Simulation summary

Crystal & Case & Theory & Remark & O K-edge absorption onset at a cross section of 0.25 Mb [eV] & O K-edge XAS centroid (528–548 eV) [eV] & O K-edge XAS peak position (1st of 4 peaks) [eV] & Absorption peak position E$_{peak}$ at the O K edge (peak 2 of 4) [eV] & Oxygen K-edge NEXAFS peak position (3rd peak out of 4) [eV] & O K-edge NEXAFS peak position (4th of 4) [eV] \\
\hline
amorphous InGaZnO4 & O atom (neighbours Ga at 2.05 Å (which has 6 O), In at 2.11 Å (6 O), In at 2.15 Å (3 O), In at 2.25 Å (5 O); 2.14 Å from the defect) at an O vacancy (charge 0; the missing O was bonded to 3 In and 1 Ga; nearest metals In at 1.7 Å, In at 2.2 Å, Ga at 2.2 Å, In at 2.3 Å and Ga at 3.5 Å), 1 eV broadening, energy scale calibrated to ZnO's measured peak & r2SCAN with a full core hole & such values missed their lab check; a learned potential made the glass; it may ionize in a larger cell & 531.46 & 538.51 & 534.9 & 537.7 & 539.6 & 541.4 \\